L21 Cu2MnAl, dilute limit of Ir doping; r²SCAN (remark: it replaces Cu); solution energy at the solubility limit 0.65 eV; volume change ΔV 3.1 Å³ per solute atom; μ_solute 0.3 μB
Sn3O4 (space group No. 135), F-for-O substitution (FO), on the 8g position, fractional coordinates 0.33, 0.83, 0.25; r²SCAN with HSE06 band edges; (+1/-1) charge transition level above the VBM 1.68 eV; (+1/-1) charge transition level below the CBM 0.68 eV